NaSbSe2 in R-3m by DFT (PBEsol) -> elastic stiffness coefficient c33 53.55 GPa, elastic stiffness coefficient c44 23.12 GPa, ν_H 0.256, polycrystalline longitudinal elastic wave velocity v_l 3.763 km s⁻¹, isotropic aggregate V_S 2.155 km s⁻¹, Debye characteristic temperature from elastic data 242.6 K
Ni3Ga in I4/mmm by DFT (PBEsol) -> elastic stiffness coefficient c33 240.2 GPa, elastic stiffness coefficient c44 128.2 GPa, ν_H 0.342, polycrystalline longitudinal elastic wave velocity v_l 5.741 km s⁻¹, isotropic aggregate V_S 2.813 km s⁻¹, Debye characteristic temperature from elastic data 423.2 K
ZrNbC2 in P-3m1 by DFT (PBEsol) -> elastic stiffness coefficient c33 506.8 GPa, elastic stiffness coefficient c44 222.5 GPa, ν_H 0.209, polycrystalline longitudinal elastic wave velocity v_l 8.614 km s⁻¹, isotropic aggregate V_S 5.224 km s⁻¹, Debye characteristic temperature from elastic data 754.4 K
FrK2Ag3Sb2 in R-3m by DFT (r2SCAN) -> elastic stiffness coefficient c33 31.91 GPa, elastic stiffness coefficient c44 16.21 GPa, ν_H 0.267, polycrystalline longitudinal elastic wave velocity v_l 2.589 km s⁻¹, isotropic aggregate V_S 1.461 km s⁻¹, Debye characteristic temperature from elastic data 150.3 K
Zr4Co2NiZn in R-3m by DFT (PBEsol) -> elastic stiffness coefficient c33 168.8 GPa, elastic stiffness coefficient c44 23.17 GPa, ν_H 0.425, polycrystalline longitudinal elastic wave velocity v_l 4.777 km s⁻¹, isotropic aggregate V_S 1.729 km s⁻¹, Debye characteristic temperature from elastic data 231.4 K
CaZnOS (calcium zinc oxysulfide) in P6_3mc by PBEsol+D3(BJ) -> elastic stiffness coefficient c33 112.1 GPa, elastic stiffness coefficient c44 43.51 GPa, ν_H 0.302, polycrystalline longitudinal elastic wave velocity v_l 6.064 km s⁻¹, isotropic aggregate V_S 3.228 km s⁻¹, Debye characteristic temperature from elastic data 421.7 K
Y5O in R-3m by DFT (PBEsol) -> elastic stiffness coefficient c33 115.7 GPa, elastic stiffness coefficient c44 20.44 GPa, ν_H 0.269, polycrystalline longitudinal elastic wave velocity v_l 4.375 km s⁻¹, isotropic aggregate V_S 2.458 km s⁻¹, Debye characteristic temperature from elastic data 277.2 K
IrAgNi2Al4 in R-3m by DFT (PBEsol) -> elastic stiffness coefficient c33 282.4 GPa, elastic stiffness coefficient c44 54.02 GPa, ν_H 0.337, polycrystalline longitudinal elastic wave velocity v_l 5.521 km s⁻¹, isotropic aggregate V_S 2.741 km s⁻¹, Debye characteristic temperature from elastic data 387.4 K